| Compound | Symmetry | Method | Result |
|---|---|---|---|
| MnAl₆Si₂ | P-62m | SevenNet-0 (machine-learned potential) | min. optical phonon freq. at Γ (imag. as negative) 128.6 cm^-1 |
| CrMo2CN2 | P-6m2 | PET-OMat-S (machine-learned potential) | single-crystal elastic constant C44 124.6 GPa; ν (Hill average) 0.236; v_L (polycrystal) 7.903 km/s; isotropic aggregate V_S 4.647 km/s; Debye temperature derived from elastic moduli 719.3 K |